{"formula": "Be1 Cs2 S2", "sg": "P21/c, no. 14", "xc": "r2SCAN+rVV10", "average atomic basin volume of cesium from Bader analysis [Å³]": 38.9, "average atomic basin volume of beryllium from Bader analysis [Å³]": 2.3, "average atomic basin volume of sulfur from Bader analysis [Å³]": 39.6}
{"formula": "Ba3 O9 Pa1 Zr2", "sg": "P-3m1, no. 164", "xc": "r²SCAN", "average atomic basin volume of barium from Bader analysis [Å³]": 23.7, "average atomic basin volume of protactinium from Bader analysis [Å³]": 16.4, "average atomic basin volume of zirconium from Bader analysis [Å³]": 9.9, "average atomic basin volume of oxygen from Bader analysis [Å³]": 14.5}